Calculated properties

HfZr$_{3}$O$_{8}$ (space group P-42m)
functional: HSE06@PBE
computed energy gap: 6.2 eV